Computed values

amorphous In-Ga oxide (In:Ga = 2:1), O atom (bonded to 2 In and 1 Ga at 1.88 to 2.13 Å), defect-free, quenched sample 6; LAK on r²SCAN geometries (remark: such values missed their lab check; a learned potential made the glass); NQCC C_Q for ¹⁷O 3.45 MHz
a-InZnO (In:Zn = 2:1), O atom (bonded to 3 In and 1 Zn at 1.96 to 2.23 Å), quenched sample no. 5, free of defects; LAK on r²SCAN geometries (remark: such values missed their lab check; a learned potential made the glass); NQCC C_Q for ¹⁷O 2.67 MHz
a-InGaO (In:Ga = 1:5), O atom (bonded to 2 In and 2 Ga at 1.90 to 2.27 Å), quenched sample no. 6, free of defects; r²SCAN with semicore states (remark: such values missed their lab check; a learned potential made the glass); NQCC C_Q for ¹⁷O -3.77 MHz
amorphous indium gallium zinc oxide with an atomic ratio of In:Ga:Zn = 2:3:1, O atom (bonded to 3 In and 1 Zn at 2.01 to 2.26 Å), quenched sample no. 3, free of defects; r²SCAN with semicore states (remark: such values missed their lab check; a learned potential made the glass); NQCC C_Q for ¹⁷O -1.76 MHz